Computed values

* EuRu2P2 in I4/mmm, Os substituting for Ru, 1 in 10: GGA-PBEsol substitution energy 0.67 eV
* Sc3ZrN4 in Cmmm: HSE electronic DOS in a window of about ±0.4 eV centered on the Fermi energy 0.136 states/eV per atom
* CdZn4Te5 in Cm, neutral tellurium vacancy (V(Te)) (site 2 of 5), 30-site supercell, all Δμ = 0 relative to the elemental phases: PET-OMat-S (machine-learned potential) ΔE_f 2.25 eV
* AgHg2InS4 in Cm, (010) surface, 8.2 Å thin film: HSEsol electron affinity 4.16 eV
* gold difluoride (AuF2) in Cmce, sheet, 1 layer thick: r2SCAN+D4 calculated energy band gap 0.00 eV
* hexagonal perovskite Ba5Ta4O15, gadolinium atom occupying a barium lattice site (Gd(Ba)) (site 1 of 3), 1 out of 5: HLE17 M_tot per cell 6 Bohr magnetons, highest spin moment of any atom 6.239 Bohr magnetons
* tin sesquisulfide (Sn2S3), antimony atom occupying a sulfur lattice site (Sb(S)) (2-fold site) in a sheet, 1 out of 18: GGA-PBEsol (remark: doubtful) vacuum work function 4.77 eV
* CaAuP in P63/mmc, (11-20) surface, 4.2 Å thin film: GGA-PBEsol surface formation energy 1.04 J/m2
* CdSbO2Cl in P21/m, (110) surface, 13.2 Å thin film: CHGNet 0.3.0 (machine-learned potential) surface formation energy 0.20 J/m2
* Fe2PtNi in I-4m2: GGA-PBEsol polycrystalline longitudinal sound velocity 5.189 km/s, polycrystalline transverse sound velocity 2.682 km/s, θ_D from the mean sound velocity 388.4 K
* Sr3GaO in Pm-3m, neutral N interstitial, 40-atom cell: HSE electronic DOS in a window of about ±0.4 eV centered on the Fermi energy 0.523 states/eV per atom
* HgAuCu4Sb2S8 in Amm2: DFT-LDA (remark: doubtful: it includes the strain energy of another functional's geometry) alloy formation enthalpy from the I-42m parent compounds AuCu2SbS4 and HgCu2SbS4 1.505 meV atom⁻¹
* aluminum niobate (AlNbO4) in C2/c: HSE calculated E_g (direct) 4.491 eV, harmonic average of the effective mass of holes over crystal directions 1.054 m_0
* Pd2AsTe in P21/c, (010) surface, 9.7 Å thin film: GGA-PBEsol surface formation energy 0.83 J/m2
* K2NiF4-type dicalcium silicate, (100) surface, 5.3 Å thin film: HSEsol calculated E_g (direct) 3.958 eV
* cubic Laves phase TiCo2, gallium atom occupying a titanium lattice site (Ga(Ti)), 1 out of 8: r²SCAN substitution energy 0.61 eV
* MgBeSi2P4 in I-4: GGA-PBEsol ΔH_f -0.35 eV atom⁻¹
* InBNP in Cm, (010) surface, 7.5 Å thin film: DFT-LDA electron affinity 4.34 eV
* Hf8CN4 in R-3m: r²SCAN lattice parameter a 6.413 Å, cell parameter along the c axis 15.79 Å
* HfTi3As2P2 in P3m1, (11-20) surface, 7.1 Å thin film: HSE electronic DOS in a window of about ±0.2 eV centered on the Fermi energy 0.476 states/eV per atom
* ScNi4Cu in F-43m, neutral copper-on-nickel antisite (Cu(Ni)), periodic cell with 24 atoms: r²SCAN electronic DOS in a window of about ±0.4 eV centered on the Fermi energy 0.870 states/eV per atom
* ZrSb in Cmcm, (010) surface, 15.6 Å thin film: r2SCAN+SOC vacuum work function 4.54 eV
* RbAgBr3 in I4/m, neutral rubidium vacancy (V(Rb)), 30-site supercell, all Δμ = 0 relative to the elemental phases: r²SCAN ΔE_f 4.88 eV
* Sc3Ta2NbC6, (010) film, about 14 Å thick ({11-20} on the underlying hexagonal axes), with Y for the outermost Sc: HISS electronic DOS in a window of about ±0.2 eV centered on the Fermi energy 0.121 states/eV per atom